PBEsol ΔSCF on HSE06+D3(BJ) geometries predicts that a Mo atom (bonded to 5 S at 2.37 to 2.40 Å; 2.3 Å from the defect's centre; 3.0 Å into the monolayer MoS2 from the other interface) at an S vacancy (charge -2; spin moment 2 μB; 1.5 Å into the monolayer MoS2 from the interface) in a stack of a-HfO2 on monolayer MoS2 (remark: atoms' shifts narrowly missed their lab check; one small model of the interface) has an initial-state part of the Mo 3d shift (relative to the mean line inside the monolayer MoS2 without the defect) of -1.26 eV and a final-state (screening) part of the Mo 3d shift (relative to the mean line inside the monolayer MoS2 without the defect) of -0.04 eV.